First-principles data

1. the reaction CH3* → CH2* + H* on Mo(110) precovered with 5.3 CH3 per nm², 1.12 nm² cell: RPBE//rev-vdW-DF2 (remark: not checked against measurements; the layer rearranges into a higher form than its reference, and a lower one may exist) Δ$_r$E for separately adsorbed species -0.42 eV
2. *SiI$_3$N(C(CH$_3$)(NCH$_3$))(CH$_3$) → *Me-amd + *SiI$_3$ on NiSi(111) (Ni/Si-term.), Me-amd: N,N'-dimethylacetamidinate: optB88-vdW//rev-vdW-DF2 (remark: not checked against measurements; a lower, chelated state may have been missed) Δ$_r$E for separately adsorbed species -1.90 eV
3. O atom transfer from adsorbed MoO$_2$Br to the Si-terminated (112) surface of tetragonal MoSi$_2$, leaving MoOBr*: optB88-vdW//rev-vdW-DF2 (remark: this method puts whole depositions too far uphill; the surface itself rearranges) Δ$_r$E for separately adsorbed species -0.13 eV
4. the reaction NiH(tmeda)Cl* + H* → Ni(tmeda)Cl* + H2* on Al/Ni-terminated NiAl(110), tmeda: tetramethylethylenediamine: r2SCAN+rVV10//rev-vdW-DF2 (remark: this method puts whole depositions too far uphill) Δ$_r$E for separately adsorbed species 0.96 eV